| crystal | space group | method | result |
|---|---|---|---|
| monoclinic C₁₄H₁₂Cl₂N₂O₂Os | C2/c | r2SCAN+rVV10 | electron mass (at 28° from [101]) 0.85 m_e; electron mass (at 11° from [10−1]) 13 m_e |
| tetragonal SnCuNa₂Se₄ | I4̄ | r2SCAN+rVV10 | electron mass (in the ab plane) 2.2 m_e; electron mass (along c) 1.6 m_e |